* SnY4S7 in P-3m1, on the lattice of SnBi4S7: SCAN+rVV10 calculated Eg (direct) 1.863 eV
* orthorhombic Al2In2B3N7 in #44: HSE06 calculated Eg (direct) 2.865 eV
* triclinic AuAl3O6 in #2: HSE06 calculated Eg (direct) 3.431 eV
* SnZn4S3Se2 in Imm2: HSE06 calculated Eg (direct) 1.887 eV